Calculated properties

r2SCAN gives F on O's site next to a vacancy of O in HfO2 (Pca21) an E_bind (isolated defects minus complex) for F_O⁺ + V_O²⁺ -> (F_O-V_O)³⁺ of -0.26 eV, an E_bind (isolated defects minus complex) for F_O⁺ + V_O⁺ -> (F_O-V_O)²⁺ of -0.15 eV, an E_bind (isolated defects minus complex) for F_O⁺ + V_O⁰ -> (F_O-V_O)⁺ of -0.01 eV, an E_bind (isolated defects minus complex) for F_O⁺ + V_O⁻ -> (F_O-V_O)⁰ of 0.23 eV, an E_bind (isolated defects minus complex) for F_O⁺ + V_O²⁻ -> (F_O-V_O)⁻ of 0.46 eV and an E_bind (isolated defects minus complex) for F_O⁻ + V_O²⁻ -> (F_O-V_O)³⁻ of 0.83 eV.